Compound	Case	Theory	Highest harmonic wavenumber [cm-1]
Pb(NH3)(H2O)5²⁺ (aq)	distorted pentagonal pyramidal, singlet	B3LYP-D4/C-PCM with no outer waters	3840
[Fe(C3H11N2)(OH)(H2O)4]3+ (solvent: water)	octahedral, sextet, ligand bound by 1 amine N, protonated at amine N; ligand, in any protonation state: 1,3-diaminopropane	B3LYP-D4/C-PCM with no outer waters	3814
aqueous [RuF2(OH)2(H2O)2] complex	octahedral, triplet	B3LYP-D4/C-PCM with no outer waters	3796
aqueous [Cu(C3H3N2)2]⁻	linear, singlet, ligand bound by 2 ring N; ligand, in any protonation state: imidazole	B3LYP-D4/C-PCM with no outer waters	3246
aqueous [Pd(OH)3(H2O)]⁻ ion	square planar, singlet	B3LYP-D4/C-PCM with no outer waters	3809
aqueous [Ti(C3H4O3)(OH)2(H2O)2] complex	distorted octahedral, singlet, ligand bound by 1 alcohol O and 1 carboxyl O; ligand, in any protonation state: L-lactate	B3LYP-D4/C-PCM with no outer waters	3827
solute C3H4N2 in liquid H2O	singlet, protonated at ring N; ligand, in any protonation state: imidazole	B3LYP-D4/C-PCM with no outer waters	3603
Hg(NH3)5²⁺ (aq)	trigonal bipyramidal, singlet	B3LYP-D4/C-PCM with no outer waters	3585
aqueous [MoO(NH2OH)(OH)3] complex	distorted square pyramidal, doublet, ligand bound by 1 O on N, protonated at amine N; ligand, in any protonation state: hydroxylamine	B3LYP-D4/C-PCM with no outer waters	3775
aqueous [Hf(C6H5O7)(OH)(H2O)3] complex	distorted capped trigonal prismatic, singlet, ligand bound by 1 alcohol O and 2 carboxyl O, protonated at carboxyl O; ligand, in any protonation state: citrate	B3LYP-D4/C-PCM with no outer waters	3833
aqueous [VOF2(HF)2(H2O)]⁺	distorted octahedral, singlet	B3LYP-D4/C-PCM with no outer waters	3804
aqueous [CoF(OH)(H2O)4]	octahedral, quartet	B3LYP-D4/C-PCM with no outer waters	3837
monocation [Ru(H2P2O7)(H2O)5]⁺ in water solution	octahedral, doublet, ligand bound by 1 phosphoryl O, protonated at phosphoryl O ×2; ligand, in any protonation state: pyrophosphate	B3LYP-D4/C-PCM with no outer waters	3782
aqueous [MoO2(C2H2O3)(OH)(H2O)]⁻ ion	distorted octahedral, singlet, ligand bound by 1 alcohol O and 1 carboxyl O; ligand, in any protonation state: glycolate	B3LYP-D4/C-PCM with no outer waters	3836
Ga(C5H7O2)(H2O)4²⁺ (aq)	octahedral, singlet, ligand bound by 2 carbonyl O; ligand, in any protonation state: acetylacetonate	B3LYP-D4/C-PCM with no outer waters	3794
MnCl(H2O)5²⁺ (aq)	octahedral, quintet	B3LYP-D4/C-PCM with no outer waters	3817
aqueous [WO2(OH)2(H2O)2]	distorted octahedral, singlet	B3LYP-D4/C-PCM with no outer waters	3812
monocation [Fe(NO3)(H2O)5]⁺ in water solution	octahedral, quintet, ligand bound by 1 O; ligand, in any protonation state: nitrate	B3LYP-D4/C-PCM with no outer waters	3833
aqueous [NbO(O2)(OH)(H2O)3] complex	distorted pentagonal bipyramidal, singlet, ligand bound by 2 O; ligand, in any protonation state: peroxide	B3LYP-D4/C-PCM with no outer waters	3835
aqueous [Cd(H2O2)(OH)2(H2O)2] complex	distorted square pyramidal, singlet, ligand bound by 1 OH, protonated at O and coordinated O; ligand, in any protonation state: peroxide	B3LYP-D4/C-PCM with no outer waters	3831
aqueous [WO2(C3H2O4)(OH)2]²⁻	distorted octahedral, singlet, ligand bound by 2 carboxyl O; ligand, in any protonation state: malonate	B3LYP-D4/C-PCM with no outer waters	3809
[Au(C2H3N3)(H2O)3]3+ (solvent: water)	square planar, singlet, ligand bound by 1 ring N, protonated at ring N; ligand, in any protonation state: 1,2,4-triazole	B3LYP-D4/C-PCM with no outer waters	3693
aqueous [TiF3(H2O)3]	octahedral, doublet	B3LYP-D4/C-PCM with no outer waters	3836
aqueous [Ba(NO3)(H2O)8]⁺	distorted capped square antiprismatic, singlet, ligand bound by 1 O; ligand, in any protonation state: nitrate	B3LYP-D4/C-PCM with no outer waters	3851